Computed values

amorphous InGaZnO4 of low density (5.53 g/cm³), O atom (bonded to 1 In, 1 Ga and 1 Zn at 1.85 to 2.09 Å), defect-free, quenched sample 2 by r2SCAN with semicore states (remark: such values missed their lab check; a learned potential made the glass) -> quadrupole coupling C_Q of ¹⁷O 4.31 MHz